α-GaN, nearest-neighbor S_{N}–Mn_{Ga} pair, charge +1, spin 2, about Cs symmetry, nucleus: Ga with 4 N at 1.93 to 1.96 Å, 2.95 Å from the atom with the most spin; PBEsol on HSE06 geometries; nuclear quadrupole coupling constant (NQCC) of gallium-69 -7.00 MHz; spin density integrated over the atom's Voronoi cell 0.011 electrons